Computed values

## PaPuS3 [Pnma]
r2SCAN results
mean Bader charge (Pa): 2.07 e
mean Bader charge (Pu): 1.63 e
mean Bader charge (S): -1.24 e

## K2SrCdF6 [P21/c]
r2SCAN results
mean Bader charge (K): 0.89 e
mean Bader charge (Sr): 1.70 e
mean Bader charge (Cd): 1.49 e
mean Bader charge (F): -0.83 e

## ScNiRhPt [Pmmm]
r2SCAN results
mean Bader charge (Sc): 1.62 e
mean Bader charge (Ni): -0.01 e
mean Bader charge (Rh): -0.59 e
mean Bader charge (Pt): -1.02 e

## C24H24FeN6O2Se2 [P-1]
r2SCAN+rVV10 results
mean Bader charge (N): -1.37 e
mean Bader charge (H): 0.11 e
mean Bader charge (Fe): 1.52 e
mean Bader charge (C): 0.27 e
mean Bader charge (O): -1.21 e
mean Bader charge (Se): 0.00 e

## RbGaH2 [Pnma]
r2SCAN results
mean Bader charge (Rb): 0.81 e
mean Bader charge (Ga): 0.27 e
mean Bader charge (H): -0.54 e

## alpha-nitrate of potash
r2SCAN results
mean Bader charge (K): 0.90 e
mean Bader charge (N): 0.87 e
mean Bader charge (O): -0.59 e

## SrZnSb2 [I4/mmm]
r2SCAN+rVV10 results
mean Bader charge (Sr): 1.40 e
mean Bader charge (Zn): 0.29 e
mean Bader charge (Sb): -0.84 e

## SrCrF6 [R-3]
r2SCAN+U results
mean Bader charge (Sr): 1.77 e
mean Bader charge (Cr): 2.35 e
mean Bader charge (F): -0.69 e